Calculated properties

1. LiSr2PO (space group P4/mmm, No. 123), cell parameters taken from LiSr2AsO: GGA-PBEsol (remark: doubtful: the gap is so narrow that the bands may be crossed or inverted) computed bandgap 0.04 eV
2. InSbS3 (space group Pmn21), on the lattice of BiSbS3: HSE06+D3(BJ) (remark: doubtful: a control may not isolate what it is meant to, or may not be quite as described) computed bandgap 1.38 eV
3. Pb3Ge5 (space group Amm2, No. 38), (010)-plane biaxial strain: +2.25%, cell clamped out of plane: SCAN computed bandgap 0.00 eV
4. Mg2CdO3 (space group P-3m1, No. 164), at 6 GPa: evGW0@PBEsol computed bandgap 4.16 eV